DFT results

At the r²SCAN level, rhombohedral scandium titanium nitride (Sc₂Ti₂N₃) in R-3m shows a net magnetic moment of 0.0 μB/atom.
At the r²SCAN level, monoclinic Sc₃₇Si₃₀S₇ in C2/m (remark: the magnetic order is undecided) shows a net magnetic moment of 0.0 μB/atom.
At the r²SCAN level, tetragonal iron cobalt zinc silicide (FeCo₄ZnSi₂) in P4/mmm shows a net magnetic moment of 0.8 μB/atom.
According to r²SCAN+U+rVV10, monoclinic TlCu(SO₄)(OH) in P2₁/m (remark: the magnetic order is undecided) has a net magnetic moment of 0.1 μB/atom.